Computed values

derived from displacements and Berry phases for the dielectric response (r2SCAN+U) run on KBaGdMo3O12 (space group C2) finished: average polar-mode frequency ⟨ω⟩ = 128 cm-1
derived from displacements and Berry phases for the dielectric response (r2SCAN+U) run on vanadium molybdenum oxide V3MoO6 (space group R3) finished: average polar-mode frequency ⟨ω⟩ = 366 cm-1
derived from displacements and Berry phases for the dielectric response (r2SCAN+U) run on double perovskite Ca2NiWO6 finished: average polar-mode frequency ⟨ω⟩ = 259 cm-1
derived from displacements and Berry phases for the dielectric response (r2SCAN) run on yttrium cobalt oxide Y3CoO6 (space group Cmc21) finished: average polar-mode frequency ⟨ω⟩ = 254 cm-1
derived from displacements and Berry phases for the dielectric response (r2SCAN+U) run on hedenbergite (CaFeSi2O6) finished: average polar-mode frequency ⟨ω⟩ = 199 cm-1
derived from displacements and Berry phases for the dielectric response (r2SCAN+U) run on LiNi2H3P4O14 (space group Cc) finished: average polar-mode frequency ⟨ω⟩ = 311 cm-1
derived from displacements and Berry phases for the dielectric response (r2SCAN+U) run on iron oxide Fe8O9 (space group P-1) finished: average polar-mode frequency ⟨ω⟩ = 286 cm-1
derived from displacements and Berry phases for the dielectric response (r2SCAN+U) run on lanthanum molybdenum oxide La3MoO6 (space group R-3) finished: average polar-mode frequency ⟨ω⟩ = 244 cm-1
derived from displacements and Berry phases for the dielectric response (r2SCAN+U) run on Fe15O16 (space group P1) finished: average polar-mode frequency ⟨ω⟩ = 221 cm-1
derived from displacements and Berry phases for the dielectric response (r2SCAN+U) run on iron oxide Fe4O5 (space group Cmcm) finished: average polar-mode frequency ⟨ω⟩ = 250 cm-1
derived from displacements and Berry phases for the dielectric response (r2SCAN+U) run on Li2FeScSi4O12 (space group C2) finished: average polar-mode frequency ⟨ω⟩ = 301 cm-1
derived from displacements and Berry phases for the dielectric response (r2SCAN+U) run on SrLaFeSnO6 (space group P21) finished: average polar-mode frequency ⟨ω⟩ = 182 cm-1
derived from displacements and Berry phases for the dielectric response (r2SCAN+U) run on MgFeVMo3O14 (space group P1) finished: average polar-mode frequency ⟨ω⟩ = 145 cm-1
derived from displacements and Berry phases for the dielectric response (r2SCAN+U) run on K2Fe2O(BO3)2 (space group P321) finished: average polar-mode frequency ⟨ω⟩ = 82 cm-1
derived from displacements and Berry phases for the dielectric response (r2SCAN) run on gadolinium molybdenum oxide Gd4Mo4O11 (space group Pbam) finished: average polar-mode frequency ⟨ω⟩ = 166 cm-1
derived from displacements and Berry phases for the dielectric response (r2SCAN) run on Gd2MgO4 (space group Pnma) finished: average polar-mode frequency ⟨ω⟩ = 212 cm-1
derived from displacements and Berry phases for the dielectric response (r2SCAN+U) run on gadolinium molybdenum oxide Gd2Mo2O7 (space group I41/a) finished: average polar-mode frequency ⟨ω⟩ = 106 cm-1
derived from displacements and Berry phases for the dielectric response (r2SCAN) run on cobalt manganese oxide Co2Mn3O8 (space group Pmn21) finished: average polar-mode frequency ⟨ω⟩ = 387 cm-1
derived from displacements and Berry phases for the dielectric response (r2SCAN+U) run on βII-lithium iron silicate finished: average polar-mode frequency ⟨ω⟩ = 337 cm-1
derived from displacements and Berry phases for the dielectric response (r2SCAN) run on NiMnO2(OH) (space group Cmc21) finished: average polar-mode frequency ⟨ω⟩ = 312 cm-1
derived from displacements and Berry phases for the dielectric response (r2SCAN) run on CrP2O7 (space group P21) finished: average polar-mode frequency ⟨ω⟩ = 360 cm-1
derived from displacements and Berry phases for the dielectric response (r2SCAN+U) run on LiNbO3-type FeScO3 finished: average polar-mode frequency ⟨ω⟩ = 319 cm-1